{"formula": "Co3S4Ta", "sg": "P-43m", "xc": "r²SCAN", "remark": "not the ground state; doubtful: the cells may be in different spin or electronic states, so their differences needn't come from the stated change", "density ρ [g/cm³]": 5.224, "average nearest-neighbor distance [Å]": 2.327, "unit-cell parameter a [Å]": 5.366, "average distance from the Ta site to its 4 nearest neighbors [Å]": 2.333}
{"formula": "MoTa2W3", "sg": "P-3m1", "xc": "GGA-PBEsol", "basal-plane ρλ [10⁻¹⁶ Ω m²]": 8.425, "(ρλ)_c [10⁻¹⁶ Ω m²]": 8.437, "VRH Poisson's ratio": 0.309, "polycrystalline longitudinal sound velocity [km/s]": 5.051, "isotropic aggregate V_S [km/s]": 2.653, "Debye temperature Θ_D from the average sound velocity [K]": 349.5}